Simulation summary

We ran HSE06 on NaBP₂O₇ [Pcca, orthorhombic] and found that its computed minimum direct band gap is 7.83 eV.
When Sr3Ca2SnS6 [P1] is calculated with HSE06, the computed minimum direct band gap is 2.49 eV.
When wurtzite LiCl is calculated with r²SCAN, the computed minimum direct band gap is 6.68 eV. When LiCl (rock salt, Fm-3m) is measured, the band gap is 9.4 eV (mostly low-temperature values).
When K₄BeP₂ [R-3m, rhombohedral] is calculated with HSE06, the computed minimum direct band gap is 1.85 eV, the ρ is 1.67 g/cm³ and the energy relative to competing phases is -64 meV atom⁻¹.
We ran HSE06 on PbTeO₃ [P2₁/c, monoclinic] and found that its computed minimum direct band gap is 3.35 eV.
We ran HSE06 on PbZn(BO₃)Br [P3, trigonal] and found that its computed minimum direct band gap is 5.17 eV.
We ran HSE06 on Rb₂TeBr₄ [P4/mmm, tetragonal] and found that its computed minimum direct band gap is 2.01 eV.
We ran optB86b-vdW on HgO₂ [C2/m, monoclinic] and found that its computed minimum direct band gap is 0.94 eV.
We ran HSE06 on Cs2PdCl4F [I4/mmm] and found that its computed minimum direct band gap is 1.82 eV.
We ran HSE06 on BaMoO₄ [I4₁/amd, tetragonal] and found that its computed minimum direct band gap is 5.45 eV. When BaMoO4 (scheelite, I41/a) is measured, the optical gap is 4.3 eV (powder, solid-state synthesis at 900 C, crystallite size 154 nm, UV-Vis absorption).
We ran HSE06 on 2H-CuAlO₂ and found that its computed minimum direct band gap is 3.94 eV and its ρ is 5.11 g/cm³. In experiments on CuAlO2 (rhombohedral, R-3m), the density is 5.104 g/cm³ (X-ray).
We ran HSE06 on NaLi₂Sb [Fm-3m, cubic] and found that its computed minimum direct band gap is 2.41 eV and its computed fundamental gap including spin–orbit effects is 1.01 eV.
We ran HSE06 on cubic perovskite SrThO₃ and found that its computed minimum direct band gap is 3.41 eV.
When CaAgSb [Pnma, orthorhombic] is calculated with HSE06, the computed minimum direct band gap is 0.84 eV.
When KNa₂Sb [Fm-3m, cubic] is calculated with HSE06, the computed minimum direct band gap is 1.39 eV, the ρ is 2.98 g/cm³ and the energy relative to competing phases is 1 meV atom⁻¹. Experiment gives it a band gap of 1.0 eV.
When Cs₂GeI₄ [Fmm2, orthorhombic] is calculated with HSE06, the computed minimum direct band gap is 1.46 eV.